Computed values

CsAuF6 (R-3)
functional: HSE06 with spin-orbit coupling
calculated band gap: 4.4 eV

S3O8 (P1), gap: G0W0
functional: the Bethe-Salpeter equation (on r²SCAN's bands, from G0W0's gap)
calculated photon energy of the first bright exciton (counted from G0W0's gap): 5.66 eV

ScNbN2 (P63/mmc)
functional: r2SCAN meta-GGA
density: 6.38 g/cm³
energy above competing phases: -116 meV/atom
cohesive energy: 6.88 eV/atom

Y2NbO4N (Pnma)
functional: the Bethe-Salpeter equation (on r²SCAN's bands)
binding energy of the lowest singlet exciton by the Bethe-Salpeter equation: 0.859 eV
height of the first bright exciton above the lowest singlet: 2 meV
separation of the lowest singlet from the first that isn't dark: 2 meV
total oscillator strength of the first bright exciton: 2.81 per nm³
best-polarised oscillator strength of the first bright exciton: 8.4 per nm³
height of the lowest singlet exciton above the lowest triplet: 97.5 meV

HgGa3 (R-3m)
functional: r²SCAN+rVV10, from the Fermi surface
mean plasma frequency: 8.22 eV

Sb3O4Cl (P2/c)
functional: HSE06 hybrid DFT
calculated band gap: 3.8 eV

Be2PdS3 (P42/mmc), temperature: 300, bands: hse06, carriers: holes, doping: 19
functional: derived from HSE06 and from r²SCAN's bands fitted to HSE06's (with spin-orbit coupling)
calculated band gap with spin-orbit coupling: 2.52 eV

Ti3B4 (Immm)
functional: PBEsol, quasi-harmonic to first order
mean linear thermal expansion at 300 K by PBEsol: 5.4 10⁻⁶/K
mean linear thermal expansion from 300 to 1000 K by PBEsol: 7.2 10⁻⁶/K
mean Grüneisen parameter at 300 K by PBEsol: 1.30